Simulation summary

## rhombohedral Al₃RuHf₂ (space group No. 166)
r2SCAN results
average atomic basin volume of hafnium from Bader analysis: 15.9 Å^3
average atomic basin volume of ruthenium from Bader analysis: 30.9 Å^3
average atomic basin volume of aluminum from Bader analysis: 12.4 Å^3

## trigonal RuTiScO₆ (space group No. 163)
r2SCAN results
average spin moment per Ru atom including induced moments: 2.92 Bohr magnetons

## trigonal MnSr₃Sb₂O₉ (space group No. 164)
r2SCAN+U results
E_form: -2.5 eV/atom

## Dy2Mo2O7 (space group I41/a)
r2SCAN+U results
average spin moment per Mo atom including induced moments: 2 Bohr magnetons